First-principles data

compound	symmetry	theory	powder d [pm/V]	largest d with pump and harmonic polarised alike [pm/V]	Miller ratio [pm/V]
C12H6N2O4Pb	Pmn21	r2SCAN	2.14	3.92	0.108
MgSc$_2$SnO$_6$	R3	r2SCAN	2.02	3.47	0.076
BaAu$_2$GeSe$_3$S	P1	r2SCAN	24.3	45.4	0.108
Nb9O21(PO4)	I-4	r2SCAN	0.74	1.01	0.012